formula  space group  case  functional  result
cubic InNi2Ge  Fm-3m  -  MACE-MPA-0 (machine-learned potential)  min. optical phonon freq. at Γ (imag. as negative) 77.50 cm⁻¹
TiNiGe  Pnma  +1.2% biaxial strain in the (010) plane  PBEsol  theoretical VBM–CBM gap 0.00 eV